Calculated properties

amorphous 67.5SiO2-25.8B2O3-6.6P2O5 (mol%) by r2SCAN+rVV10 (remark: a learned potential made the glass) → ε_∞ 2.15, total static dielectric constant 3.73
amorphous Si61Zr39 oxide by r2SCAN+rVV10 (remark: a learned potential made the glass) → ε_∞ 2.94, total static dielectric constant 8.53
amorphous Al0.62Si0.3Ba0.08O0.908N0.468 by r2SCAN+rVV10 (remark: a learned potential made the glass) → ε_∞ 3.17, total static dielectric constant 9.26
amorphous Ti45Hf31W15Ta9 oxide by r2SCAN+rVV10 (remark: a learned potential made the glass) → ε_∞ 4.80, total static dielectric constant 24.7
amorphous 66.7SiO2-16.7B2O3-16.7K2O (mol%) by r2SCAN+rVV10 (remark: a learned potential made the glass) → ε_∞ 2.19, total static dielectric constant 5.27
amorphous Ge13Se87 by r2SCAN+rVV10 (remark: a learned potential made the glass) → ε_∞ 6.78, total static dielectric constant 8.36
amorphous Si50Se50 by r2SCAN+rVV10 (remark: a learned potential made the glass) → ε_∞ 6.40, total static dielectric constant 8.11
amorphous 88.3SiO2-11.7P2O5 (mol%) by r2SCAN+rVV10 (remark: a learned potential made the glass) → ε_∞ 2.22, total static dielectric constant 4.29